Calculated properties

cubic Ti3Sb (space group Pm-3m, no. 221) was studied in r²SCAN, where its dNN(Ti–Sb) equals 2.94 Å and its first-neighbor distance r(Ti–Ti) equals 2.94 Å.